DFT results

Pt6CuGa (Fm-3m) by DFT-r2SCAN → real part of the dielectric function at 633 nm -3.4, imaginary permittivity ε″ at 633 nm 26
WRhPt2 (Pmmn) by DFT-r2SCAN → real part of the dielectric function at 633 nm 18, imaginary permittivity ε″ at 633 nm 44
Ca₄Au₃Al (Pmm2) by DFT-r2SCAN → real part of the dielectric function at 633 nm -8.5, imaginary permittivity ε″ at 633 nm 8.5
L10 CoNi (P4/mmm) by DFT-r2SCAN → real part of the dielectric function at 633 nm -8.9, imaginary permittivity ε″ at 633 nm 23
CaPt₂Sn₂ (P2₁/m) by DFT-r2SCAN → real part of the dielectric function at 633 nm -12, imaginary permittivity ε″ at 633 nm 16
La2AuO4 (Cmce) by DFT-r2SCAN → real part of the dielectric function at 633 nm 3.8, imaginary permittivity ε″ at 633 nm 2.1
LaNi₄Ga (Cmmm) by DFT-r2SCAN → real part of the dielectric function at 633 nm -7.2, imaginary permittivity ε″ at 633 nm 20
La₂Rh₃ZnAs₄ (P4̄m2) by DFT-r2SCAN → real part of the dielectric function at 633 nm 3.8, imaginary permittivity ε″ at 633 nm 12
Y5PdCu4 (P4/mmm) by DFT-r2SCAN → real part of the dielectric function at 633 nm -4.1, imaginary permittivity ε″ at 633 nm 5.8
Ti₄CBi₂N (P3̄m1) by DFT-r2SCAN → real part of the dielectric function at 633 nm -2.8, imaginary permittivity ε″ at 633 nm 17
B2 AuCd (Pm-3m) by DFT-r2SCAN → real part of the dielectric function at 633 nm -21, imaginary permittivity ε″ at 633 nm 21
ScRhSi₃ (Cmmm) by DFT-r2SCAN → real part of the dielectric function at 633 nm 5.9, imaginary permittivity ε″ at 633 nm 15
Y₂AuZn (P4/mmm) by DFT-r2SCAN → real part of the dielectric function at 633 nm -1.8, imaginary permittivity ε″ at 633 nm 12
YRuIn3 (Pm-3m) by DFT-r2SCAN → real part of the dielectric function at 633 nm 2.8, imaginary permittivity ε″ at 633 nm 24
Pr₃Os (Pnma) by DFT-r2SCAN → real part of the dielectric function at 633 nm 0.09, imaginary permittivity ε″ at 633 nm 24
BaPtCuGa (R3m) by DFT-r2SCAN → real part of the dielectric function at 633 nm -5.9, imaginary permittivity ε″ at 633 nm 8.9